Q: What does DFT (r2SCAN) give for H₂PoSr₂ (I4/mmm, tetragonal)?
A: The hole mass (in the ab plane) is 0.38 m_e and the hole mass (along c) is 29 m_e.

Q: What does r2SCAN+rVV10 give for C₂₄H₂₈LiN₈S₄Sm (I-4, tetragonal)?
A: The hole mass (in the ab plane) is 4.3 m_e.

Q: What does DFT (r2SCAN) give for TbWO4Br (P-1)?
A: The hole mass (along a) is 0.39 m_e.

Task: estimate the r2SCAN+U result for Ce₂Cl₇Na₂ (Imm2, orthorhombic).
Answer: hole mass (along a) 13 m_e

Task: estimate the r2SCAN+U result for Ag₅Cl₈Cr (Cmmm, orthorhombic).
Answer: hole mass (along b) 0.69 m_e, hole mass (along a) 1.4 m_e and hole mass (along c) 1.7 m_e

Task: estimate the r2SCAN+rVV10 result for CsCuTe₂Zn (Cmme, orthorhombic).
Answer: hole mass (along b) 0.59 m_e, hole mass (along c) 1.2 m_e and hole mass (along a) 1.7 m_e

Q: What does DFT (r2SCAN) give for CaO₆PtTe (P312, trigonal)?
A: The hole mass (in the ab plane) is 4.2 m_e and the hole mass (along c) is 3.2 m_e.

Task: estimate the r2SCAN+rVV10 result for PuS₄ScTl₂ (P2/m, monoclinic).
Answer: hole mass (at 2° from a) 11 m_e and hole mass (along b) 23 m_e

Task: estimate the DFT (r2SCAN) result for La₃O₇Sb (Cmcm, orthorhombic).
Answer: hole mass (along b) 1.1 m_e, hole mass (along a) 2.9 m_e and hole mass (along c) 5.5 m_e

Q: What does r2SCAN+rVV10 give for As₂Ba₄O (Cmce, orthorhombic)?
A: The hole mass (along c) is 0.42 m_e, the hole mass (along a) is 0.52 m_e and the hole mass (along b) is 1.9 m_e.

Q: What does r2SCAN+rVV10 give for CuH₄NSe₄W (P1, triclinic)?
A: The hole mass (at 15° from a) is 0.71 m_e, the hole mass (at 20° from [01−1]) is 2.2 m_e and the hole mass (at 14° from [1−1−1]) is 8.2 m_e.

Q: What does r2SCAN+rVV10 give for C₃₄H₃₀O₈ (P-1, triclinic)?
A: The hole mass (along a) is 1.4 m_e.